DFT results

At the PBEsol level, Sc3Au2Zn2In2 [Cm] shows a bulk modulus of 95 GPa. According to PET-MAD-S 1.6 (machine-learned potential), BaSrCd$_{2}$Zn$_{2}$N$_{4}$ [Amm2, No. 38] has a bulk modulus of 74 GPa. At the SevenNet-l3i5 (machine-learned potential) level, PbGeAs$_{2}$O$_{8}$ [C2/m, No. 12] (fixed BaGeAs$_{2}$O$_{8}$ cell) shows a bulk modulus of 51 GPa. According to SevenNet-0 (machine-learned potential), Cu2AlBS4 [Aem2] has a bulk modulus of 87 GPa. According to HSE06, Ti$_{4}$Ge$_{2}$SnPb [P2/m, No. 10] has a bulk modulus of 102 GPa. According to SevenNet-l3i5 (machine-learned potential), ReFeAl [I4mm] (remark: doubtful: it relaxed to a cell whose proportions differ from the given one's by over 8%) has a bulk modulus of 145 GPa. According to EAM (force field), the Co-Ni compound CoNi$_{2}$ [P$\bar{3}$m1, No. 164] has a bulk modulus of 180 GPa. Experimentally, MgSiO3 (Pnma) has a bulk modulus of 245 GPa (orthorhombic perovskite, Brillouin spectroscopy). At the PBEsol level, bridgmanite (MgSiO$_{3}$) [Pnma, No. 62] shows a bulk modulus of 244 GPa.